First-principles data

* CuScTe$_2$ (space group P3m1), temperature: 300: r²SCAN largest principal value of the r2SCAN BTE lattice thermal conductivity tensor at room temperature 3.96 W/m·K, average lattice thermal conductivity κ$_L$ at room temperature without isotope scattering (Boltzmann transport equation, r2SCAN) 3.69 W/m·K, four-phonon contribution to the total scattering rate of heat-carrying phonons at room temperature (BTE, r2SCAN) 14.7 %, phonon mean free path at 50% cumulative lattice thermal conductivity at room temperature (BTE, r2SCAN) 48.9 nm, κ$_{lat}$ along the a axis at room temperature from the phonon Boltzmann equation in r2SCAN 3.96 W/m·K, κ$_{ph}$(300 K) parallel to b from the Peierls–Boltzmann equation at the r²SCAN level 3.96 W/m·K
* zinc-blende cadmium(II) selenide, temperature: 300: r2SCAN+rVV10 largest principal value of the r2SCAN BTE lattice thermal conductivity tensor at room temperature 7.03 W/m·K, average lattice thermal conductivity κ$_L$ at room temperature without isotope scattering (Boltzmann transport equation, r2SCAN) 7.27 W/m·K, four-phonon contribution to the total scattering rate of heat-carrying phonons at room temperature (BTE, r2SCAN) 42.0 %, phonon mean free path at 50% cumulative lattice thermal conductivity at room temperature (BTE, r2SCAN) 141.3 nm, κ$_{lat}$ along the a axis at room temperature from the phonon Boltzmann equation in r2SCAN 7.03 W/m·K, κ$_{ph}$(300 K) parallel to b from the Peierls–Boltzmann equation at the r²SCAN level 7.03 W/m·K [lab value: CdSe (hexagonal, point group 6mm, P63mc): thermal conductivity 6.2 W/(m K) (single crystal, in the basal plane, 293 K)]